First-principles data

Task: estimate the PET-OMAD-S (machine-learned potential) result for tetragonal Pb4SSeTe2 [I4/mmm].
Answer: highest zone-center phonon frequency of the computed cell 183.7 cm^-1 and total-energy difference E − E(ordered P4/mmm) -14.91 meV per atom

Task: estimate the WC result for orthorhombic Y4Sb3Te [Pmm2] (remark: doubtful: it includes the strain energy of another functional's geometry).
Answer: ΔHf -1.2 eV per atom

Q: What does HSE give for Nb4InGaC2 [P-6m2] (remark: doubtful: it includes the strain energy of another functional's geometry)?
A: The ΔHf is -0.6 eV per atom.

Q: What does v2-sregTM give for orthorhombic MnTe2 (manganese ditelluride) [Pnnm]?
A: The mean density of states in a window of roughly ±0.2 eV centred on EF is 0.256 states/eV per atom and the largest atomic spin magnetic moment is 1.579 Bohr magnetons.
Measurements on MnTe2 (pyrite, Pa-3) find an ordered moment of 5 μB (for Mn).

Task: estimate the rVV10 result for triclinic C12H10CuN12 [P-1] (+1.5% biaxial (001) strain at constant perpendicular cell length).
Answer: largest atomic spin magnetic moment 0.615 Bohr magnetons, strain-induced change in total energy 0.511 meV per atom and average of the two in-plane principal stresses (tension taken as positive) 0.474 GPa

Q: What does PET-OMAD-S (machine-learned potential) give for double perovskite BYNO (biaxially strained by +1.6% in the (001) plane)?
A: The wavenumber of the lowest-lying optical phonon at the Brillouin zone centre (negative if imaginary) is -89.98 cm^-1.

Task: estimate the GGA-PBEsol result for monoclinic Ni5AgCu4Bi2 [Cm].
Answer: mean density of states in a window of roughly ±0.4 eV centred on EF 0.604 states/eV per atom

Task: estimate the HSE result for orthorhombic ZrAu3 [Pmmn] (biaxially strained by +3% in the (010) plane).
Answer: calculated band gap 0.0 eV

Q: What does r²SCAN give for trigonal V2Ta4C3N3 [P3m1] (at the lattice parameters of V2W4C3N3)?
A: The average nearest-neighbour interatomic distance is 2.136 Å and the avg. NN distance at the Ta site (6 neighbors) is 2.192 Å.

Task: estimate the RS-DDH result for calcite-type aluminum orthoborate.
Answer: calculated Eg^dir 9.388 eV and 50th-percentile optical transition energy 17.42 eV

Q: What does HSE give for trigonal BaHfSb2O8 [P-3m1]?
A: The calculated Eg^dir is 4.321 eV.

Task: estimate the rev-vdW-DF2 result for monoclinic Cu2SnTe3 [P21/m].
Answer: volume per atom 26 Å³ per atom